Simulation summary

| Crystal | System | Functional | Remark | Q along [2-1-10] (formation + migration) [eV] | Q along [01-10] (formation + migration) [eV] | Activation energy in the easiest direction minus the bulk value [eV] | ΔQ + E_seg for the direction of lowest activation energy, with ΔQ = Qgb − Q_bulk [eV] |
|---|---|---|---|---|---|---|---|
| B diffusion along the coincidence interface of Ru(0001) with Ta-terminated WC-type TaN(0001) | commensurate 16:13 interface supercell, rotated 13.9°, TaN strained 2.2%/2.2% | r2SCAN | this method missed its lab check; an idealized interface | 2.75 | 2.75 | 1.00 | -0.74 |